Computed values

DD-RSH-CAM gives Cl on Se's site in Zn4SeS3 (P-43m) (an ordered alloy) (remark: this method missed its lab check) a most positive stable charge state of 1 e.
DD-r²SCAN + one-dimensional multiphonon theory with HSE06 coupling predicts that the Mg vacancy (VMg) in magnesium oxide MgO (Fm-3m) (net spin 1 μB at charge -1 and 0 μB at charge -2) (remark: from an extrapolated curve; near or past the s-wave limit, so it only shows fast capture; such values missed their lab check badly, and real capture can be far faster) has a hole-capture cross section of the -2 charge state at room temperature, direct multiphonon process of 4.1e-14 cm².
optB88-vdW on rev-vdW-DF2 geometries gives an ordered monolayer of the alcohol C4H10O (R-OH → RO* + H*, R = butyl, H* on a surface anion) on clean rutile SnO2(110) (remark: this kind of calculation missed its lab check; sensitive to the slab's thickness; at one density or more, protons moved, so the layer isn't quite the equation's product) a coverage Γ of lowest E per molecule (tested at 2.33, 3.11 and 4.66) of 2.33 molecules/nm².
HSE06 on r²SCAN geometries gives an O atom (bonded to 1 In and 2 Ga at 1.85 to 2.16 Å) (the higher in coupling of 2 such) in amorphous In-Ga-O with In:Ga = 1:2 (defect-free, quenched sample 6) (remark: such values missed their lab check; a learned potential made the glass) a nuclear quadrupole coupling constant C_Q of ¹⁷O of 4.95 MHz.
RPBE//r²SCAN+rVV10 gives the reaction SiH2Cl* → SiH2* + Cl* (decomposition of an adsorbed fragment; the group's Cl moves to a surface Si atom that is three or more bonds from its site, and its Si atom bonds to a surface Si atom that is two bonds from its site) at the two atoms of one dimer (Si-SiH2Cl and Si-Cl) on otherwise clean Si(001)-2×1 in which one P atom sits in the nearest like top site that has no bond to the site (2.36 nm² cell) (remark: r2SCAN+rVV10 missed its lab check on barriers; a state with two lone dangling bonds may have a lower, spin-polarized form; may be too high, as neighbouring dimers tilt alike at a saddle; the reference surface relaxed to a lower form) a ΔE‡ of 0.83 eV.
DD-PBE0 on HSE06 geometries gives the Zn-Be pair (ZnAl–BeAl) in wurtzite AlN (charge -1, spin 1/2, about Cs symmetry, nucleus: Zn with 4 N at 1.96 to 2.24 Å, part of the defect, 2.24 Å from the atom with the most spin) (remark: the isotropic part lacks core polarization) an isotropic hyperfine coupling constant of ⁶⁷Zn of -45.6 MHz and a ⁶⁷Zn anisotropic hyperfine constant b (A∥ = a + 2b) of 8.46 MHz.
HSE06 ΔSCF on r²SCAN+rVV10 geometries gives a C atom (bonded to H and 2 O) of intact adsorbed HCOOH on chlorine-terminated monoclinic HfO2(-111) with 2.3 terminal and 6.9 bridging Cl atoms per square nanometre (coverage 0.76 per nm²) (remark: not checked against measurements; less sure, as electrons probably drifted into a level that the hole pulls down) a ΔEb(C 1s) relative to the C site with bonds to H and 2 O in an isolated HCOOH molecule of -0.21 eV.
rev-vdW-DF2//r²SCAN+rVV10 predicts that the reaction 1/2 S2(g) → S(surface) on S/Si(100), coverage 1.7 S nm⁻², adsorbed on the clean p(2×2) buckled-dimer reconstruction (1.18 nm² cell) (remark: r2SCAN+rVV10 missed its lab check on metals) has a cumulative average reaction energy up to this coverage, starting from zero of -2.34 eV and a mean energy change of the reaction on going from 0.8 nm⁻² to this coverage of -2.34 eV.
RPBE on rescaled r²SCAN geometries predicts that a free-standing 0.65 nm thick (11-20) film of MoP (P-6m2) (4 atomic layers, with 5.6 F atoms/nm² adsorbed in an ordered layer on the top face) (remark: not checked against measurements) has a surface binding energy per adsorbed F atom with respect to ½ F2 (negative if favourable, not ZPE-corrected) of -3.80 eV.
HSE06 gives the Ti-N pair (TiHf–NO) in hafnon (HfO4Si) (charge 0, spin 1/2, about Cs symmetry, nucleus: Ti with 7 O at 2.01 to 2.27 Å and 1 N at 2.06 Å, part of the defect, 2.06 Å from the atom with the most spin) (remark: transition-metal guests' couplings missed their lab check) a principal value of A(⁴⁷Ti) with the smallest magnitude of 3.48 MHz, an intermediate-magnitude principal value of the ⁴⁷Ti hyperfine tensor of 4.47 MHz, a largest-magnitude principal value of the ⁴⁷Ti hyperfine tensor of 4.81 MHz and a core spin-polarisation contribution to the ⁴⁷Ti Fermi contact term of -1.54 MHz.
RPBE on r²SCAN geometries predicts that the Cd interstitial (Cd_i) in tantalum nitride Ta5N6 (P6_3/mcm) (remark: not checked against measurements) has a solution energy of Cd relative to bulk Cd of 4.69 eV.
HSE06 on r²SCAN geometries gives hexagonal GaN (P63mc) with Sn substituting for 2.78% of the N atoms (1.2×10²¹ cm⁻³) (periodic array of neutral dopants, at the undoped r2SCAN lattice, no spin-orbit coupling) (remark: not checked against measurements) a doping-induced valence-band-edge shift ΔEv for the lowest split component (majority spin) of -0.123 eV, a share of the majority-spin VBM spectral weight carried by the lowest split level of 80 %, a majority-spin VB edge shift (doped − undoped), second-lowest split level of 1.801 eV and a share of the valence-band-edge spectral weight in its second-lowest split component (majority spin) of 10 %.
r²SCAN with a full core hole predicts that an O atom (neighbours Zn at 1.94 Å (which has 4 O), Zn at 2.06 Å (4 O), In at 2.15 Å (5 O), In at 2.21 Å (5 O)) in amorphous In-Ga-Zn oxide (In:Ga:Zn = 4:2:3) (defect-free, quenched sample 5, 1 eV broadening, energy scale calibrated to ZnO's measured peak) (remark: not checked against measurements; a learned potential made the glass) has a σ_peak (O K-edge absorption, 1st of 5 peaks) of 0.81 Mb, an O K-edge absorption cross section at the 2nd of 5 peaks of 0.91 Mb, an O K-edge XANES peak cross-section (peak 3 of 5) of 0.87 Mb, a cross section at the 4th of 5 maxima in the O K-edge XANES of 0.43 Mb and a cross section at the 5th of 5 maxima in the O K-edge XANES of 0.47 Mb.
DD-PBE0 predicts that H_i in a-In-La-O (In:La = 5:1) (remark: a learned potential made the glass; not checked against measurements) has a standard deviation of ε(+1/-1) across sites (hydride only for q = -1) of 0.29 eV.
HSE06 ΔSCF on r²SCAN+rVV10 geometries gives a Cl atom (in ClOV; bonded to V) of the adsorbed product of the step O-VOCl2* + H → O-VOCl* + HCl (earlier: VOCl3 binds at O-H and loses Cl as HCl) on α-cristobalite SiO2(101) slab with single (Q3) silanols at a coverage of 4.9 nm⁻² (coverage 0.61 per nm²) (remark: its lab check passed, but had no case like this; the product may have lower forms) a binding energy Eb of the chlorine 2p3/2 level with respect to the vacuum level of the surface without adsorbates (calibrated to one measured line) of 204.50 eV.
PBEsol + harmonic transition-state theory on rescaled r²SCAN geometries and vibrations predicts that a single O atom inserted into amorphous Ta50C25N25 (mean over cells, no tunneling) (remark: not checked against measurements; a saddle's energy may be too low, if the glass itself settled; a most stable site has a host atom moved to another place, and a lower one may have been missed; mostly host atoms move at a saddle, so the prefactor is poor; for H in metallic glasses such barriers are mostly above the measured ones; a learned potential made the glass; may be off by several orders of magnitude) has a base-10 logarithm of the diffusivity in m²/s at 25 °C of -50.6, a base-10 logarithm of the diffusivity in m²/s at 100 °C of -41.8 and a base-10 logarithm of the diffusivity in m²/s at 400 °C of -26.1.
rev-vdW-DF2 gives adsorbed CH3O → adsorbed CH3 + adsorbed O on θ-CuAl2(101) with Al/Cu termination a C–O distance in the transition state, breaking bond of 2.17 Å, a ν‡ (magnitude of the imaginary frequency, fixed slab) of 360 cm⁻¹, a net Bader charge of the adsorbate at the transition state of -1.43 e and a ZPE correction to the forward barrier of -0.14 eV.
r²SCAN+rVV10 gives the band of the C-O stretch of O bonded to C and W (mixed with the umbrella of CH3 bonded to C; the lower in wavenumber of 2 such; 2 modes per cell) at the reacting site after the step Ru(dmbd)(CO)3 → Ru(dmbd)(CO)2* + CO* (dmbd = 2,3-dimethylbutadiene) on bare W(110) (1.1 nm² cell) (remark: the product may have lower forms) a mean bond length ⟨r⟩ of the stretching bonds of 1.263 Å, a Cartesian interatomic force constant along the bond of 42.4 eV/Å² and an assigned motion's contribution to the vibrational band of 49 %.
HSE06 on r²SCAN geometries predicts that an O atom (of a hydroxyl; neighbours Zn at 1.98 Å (which has 4 O), Zn at 2.15 Å (5 O), In at 2.33 Å (6 O); H at 0.983 Å; 0.98 Å from the defect) at interstitial H (charge +1; as a hydroxyl; nearest metals Zn at 2.4 Å, Zn at 2.4 Å, Zn at 2.5 Å, In at 2.8 Å and Ga at 2.8 Å) in non-crystalline In–Ga–Zn oxide with [In]:[Ga]:[Zn] = 1:3:6 (remark: such values missed their lab check; a learned potential made the glass; includes a lasting rearrangement of the glass) has a nuclear quadrupole coupling constant C_Q of ¹⁷O of -5.11 MHz and an EFG asymmetry parameter η of 0.68.
HSE06 predicts that the Si-Sc pair (SiHf–ScHf) in ordered Hf0.5Zr0.5O2 (Pc) (polar orthorhombic phase, Hf and Zr in alternate (001) planes, charge 0, spin 1/2, about C1 symmetry, nucleus: Si with 6 O at 1.76 to 1.88 Å, part of the defect, 1.76 Å from the atom with the most spin) (remark: a lower, rearranged state exists; the isotropic part lacks core polarization) has an A_iso(²⁹Si) of 33.7 MHz and a ²⁹Si anisotropic hyperfine parameter b (with A∥ = a + 2b) of -0.71 MHz.
transition-state theory on RPBE-D3(0) on r²SCAN+rVV10 geometries gives one Xe atom on free-standing graphene with a V6 pore formed by removing one hexagonal ring (remark: not checked against measurements; rough, by a factor of ten or more; no tunnelling) a log10 k (through-sheet barrier-crossing rate k in s⁻¹ per opening, from gas at 1 bar, 25 °C) of -2.3 and a log10 k (through-sheet barrier-crossing rate k in s⁻¹ per opening, from gas at 1 bar, 400 °C) of 2.4.
r²SCAN ΔSCF gives an O atom (neighbours Zn at 1.90 Å (which has 4 O), Ga at 1.91 Å (5 O), In at 2.16 Å (5 O); 2.44 Å from the defect) at interstitial H (charge -1; as H on metal; nearest metals In at 1.9 Å, Ga at 1.9 Å, Zn at 2.0 Å, Ga at 3.1 Å and Ga at 3.3 Å) in non-crystalline In–Ga–Zn oxide with [In]:[Ga]:[Zn] = 1:3:2 (remark: not checked against measurements; a learned potential made the glass; usually not the lowest form at this charge; without the cell's charged background, about 0.2 eV higher per unit of positive charge) a core-electron binding energy shift ΔCEBE of O 1s from the O mean in the defect-free film of -1.02 eV.
DD-PBE0 predicts that interstitial H in amorphous In-Zn oxide (In:Zn = 2:1) (168-atom sample no. 6, Fermi level at the conduction band minimum, against ½H2) (remark: a learned potential made the glass; the activation energy is too high, to judge by measurements; corrected for the glass's own relaxation) has a sum of the lowest formation energy and the long-range migration barrier, charge +1 of 0.01 eV.
HSE06 gives the Y–vacancy pair moving on the Ga sublattice in zinc-blende GaP (path: the lowest for long-range travel, charge -3) (remark: not checked against measurements) a diffusion energy barrier of 2.53 eV, a ΔVm (> 0 if the migration barrier rises under compression) of 0.5 Å³, a strain derivative of the migration barrier for biaxial strain in the (001) plane (tensile positive), minimum over orientations of -60 meV/%, a biaxial strain sensitivity of the activation energy for migration, (001) plane, tension positive, signed maximum over orientations of 79 meV/%, a smallest signed change in migration barrier per unit tensile strain over all orientations, uniaxial stress along [110] of -39 meV/% and a highest change in migration barrier per unit tensile strain over all orientations, uniaxial stress along [110] of 89 meV/%.
r2SCAN gives In-site-doped InAs (F-43m) with 5.6×10²⁰ Ti atoms per cm³ (3.12% of that sublattice) (periodic array of neutral dopants, at the undoped r2SCAN+rVV10 lattice, site symmetry -42m, no spin-orbit coupling) (remark: not checked against measurements; another form is close in energy, and other methods may prefer it) a computed doping-induced band gap change between the host-like band edges of 0.196 eV.
rev-vdW-DF2 predicts that Pt(cyclo[C(CH2)CHCHCHCH]) adsorbed on Pt(111) (remark: an adsorbate's ring lies on the surface, and has nearly left its metal) has a shortest Pt(adsorbate)–Pt(surface) bond length of 2.56 Å, a shortest C-Pt distance (adsorbate C, surface Pt) of 2.09 Å, a Pt–C bond length in the adsorbate of 2.08 Å and a maximum C-C bond length within the adsorbate of 1.51 Å.
RPBE//rev-vdW-DF2 gives SiH2I2 on Si-terminated NbSi2(10-12) with a preadsorbed CH3 density of 7.8 × 10¹⁴ cm⁻² (1.53 nm² cell) (remark: the same calculation in rev-vdW-DF2 missed its lab check on clean surfaces; the surface itself rearranges; an adsorbed state may be short-lived; it may split as it lands; may include a further rebuilding of the surface) an adsorption energy E_ads (negative = bound) of 0.19 eV.
r²SCAN with a full core hole gives a random O atom in amorphous In-Zn-O with In:Zn = 1:1 (defect-free) (remark: such values missed their lab check; a learned potential made the glass) a 56-site average of the O K-shell photoabsorption threshold Eth (0.25 Mb crossing, 1 eV smearing, calibrated to the experimental ZnO peak position) of 531.66 eV, a minimum O K-edge absorption onset over 56 sites (cross-section threshold 0.25 Mb, 1 eV broadening, calibrated to the measured ZnO peak) of 530.75 eV, a 56-site maximum of the O K-shell photoabsorption threshold Eth (0.25 Mb crossing, 1 eV smearing, calibrated to the experimental ZnO peak position) of 532.30 eV, a 1σ width of the distribution of O K-edge absorption onset energies over 56 sites of 0.38 eV, an onset energy of oxygen K-shell absorption (0.25 Mb crossing, 1 eV spectral broadening, calibrated with the measured ZnO peak, average of the 3 atoms with bonds to 2 In and 1 Zn) of 531.02 eV and an onset energy of oxygen K-shell absorption (0.25 Mb crossing, 1 eV spectral broadening, calibrated with the measured ZnO peak, average of the 20 atoms with bonds to 2 In and 2 Zn) of 531.80 eV.
ωB97M-V/C-PCM//B3LYP-D4 gives the HF2⁻-induced splitting of the Si–N bond of the water-solvated silicon nitride cluster Si(NH2)3-NH2 (no further explicit waters, etchant at 1 mol/L, associative path) (remark: this method missed its lab check; the change with temperature is unreliable; with so few waters the barrier may be far off; ωB97M-V's Si-N barriers are far below those from measured etch rates) a log10 of the Eyring rate constant per bond (s⁻¹) at 80 °C and 1 M etchant of 1.1.
r2SCAN predicts that the Mn interstitial (Mn_i) in hexagonal MoSi2 (remark: may be far off, from a poor partition) has a Bader charge on Mn for defect charge state q = -1 of -1.51 e and a Bader charge on Mn for defect charge state q = -2 of -1.68 e.
r²SCAN+rVV10 on r²SCAN geometries predicts that the recoil ejection of C from the surface of bare 4H-SiC(11-20) (kick along the outward normal to the C atom, which has 4 C-Si bonds to the surface and lies 1.56 Å below the highest atom, 1.07 nm² cell at 0 K) (remark: not checked against measurements) has an unrelaxed removal energy of neutral C (all atoms fixed) of 11.95 eV.
RPBE//rev-vdW-DF2 predicts that the reaction Hf(CH3O)(MeCp)2(CH3)* + H* → Hf(CH3O)(MeCp)2* + CH4* on Si-terminated HfSi(210) (axes b < c < a) has a ΔE‡ from the separately adsorbed reactants of 1.44 eV.